Calculated properties

Q: What does DFT (PBEsol) give for trigonal Cd₃SeTe₂ (space group P3m1)?
A: The a is 4.496 Å, the cell length c is 22.05 Å, the calculated density is 5.776 g/cm³ and the mean distance to the closest neighbouring atom is 2.732 Å.

Task: estimate the DFT (PBEsol) result for tetragonal Hf₂N (space group P4₂/mnm) (+3.6% biaxial strain in the (001) plane).
Answer: mean atomic volume 15.8 A^3/atom

Task: estimate the AM05 result for L12 TiPt₃ (+1.2% biaxial strain in the (001) plane).
Answer: wavenumber of the lowest-lying optical phonon at the Brillouin zone centre (negative if imaginary) 100.4 cm-1

Q: What does DFT (r2SCAN) give for a sheet of TaSe₂?
A: The vacuum work function is 5.55 eV.